{"compound": "Li2RhCdIn", "space_group": "R-3m", "method": "PBEsol, fully quasi-harmonic", "fully quasi-harmonic average linear thermal expansivity at 300 K using the PBEsol functional [×10⁻⁶ K⁻¹]": 19.6}
{"compound": "LiSrSF", "space_group": "P4/nmm, no. 129", "method": "GGA-PBEsol", "fully quasi-harmonic average linear thermal expansivity at 300 K using the PBEsol functional [×10⁻⁶ K⁻¹]": 20.8, "proportion of the expansion from γ > 0 modes offset by γ < 0 modes at 300 K in PBEsol [%]": 0.0}
{"compound": "SrAlSiN3", "space_group": "P21, no. 4", "method": "PBEsol, fully quasi-harmonic", "fully quasi-harmonic average linear thermal expansivity at 300 K using the PBEsol functional [×10⁻⁶ K⁻¹]": 3.8}
{"compound": "Sc2Pt5Be2Al", "space_group": "P4/mbm", "method": "PBEsol, fully quasi-harmonic", "fully quasi-harmonic average linear thermal expansivity at 300 K using the PBEsol functional [×10⁻⁶ K⁻¹]": 9.3}